According to r2SCAN+rVV10, Ba4AuGa in P4/mmm has an electrons per atom (filled shells, Ba 5p) of 6.0, a band centre from the Fermi level (filled shells, Ba 5p) of -14.28 eV, an electrons per atom (filled shells, Au 5d) of 9.8, a band centre from the Fermi level (filled shells, Au 5d) of -4.46 eV, an electrons per atom (filled shells, Ga 4s) of 1.7 and a band centre from the Fermi level (filled shells, Ga 4s) of -5.56 eV.
According to r²SCAN, InLaTeO6 in P312, No. 149 has an electrons per atom (filled shells, La 5d) of 1.0, a band centre from the valence band top (filled shells, La 5d) of -2.51 eV, an electrons per atom (filled shells, La 4f) of 0.2, a band centre from the valence band top (filled shells, La 4f) of -1.48 eV, an electrons per atom (filled shells, In 5s) of 0.5 and a band centre from the valence band top (filled shells, In 5s) of -4.57 eV.
At the r²SCAN level, PtPu2 in Pnma, No. 62 shows an electrons per atom (filled shells, Pu 6d) of 2.1, a band centre from the Fermi level (filled shells, Pu 6d) of -2.50 eV, an electrons per atom (filled shells, Pu 5f) of 5.4, a band centre from the Fermi level (filled shells, Pu 5f) of -1.03 eV, an electrons per atom (filled shells, Pt 5d) of 8.8 and a band centre from the Fermi level (filled shells, Pt 5d) of -3.83 eV.
According to r²SCAN, Ga3PtSc4 in Pmm2, No. 25 has an electrons per atom (filled shells, Ga 4p) of 2.6 and a band centre from the Fermi level (filled shells, Ga 4p) of -2.42 eV.